Calculated properties

crystal	system	functional	remark	⁷¹Ga QCC (C_Q) [MHz]	electric field gradient asymmetry parameter
amorphous InGaZnO4 generated with a cooling rate of 270 K/ps	Ga atom (bonded to 5 O at 1.83 to 2.17 Å), non-defective cell, melt-quench realization 1	DFT-r2SCAN	such values missed their lab check; a learned potential made the glass	-16.1	0.86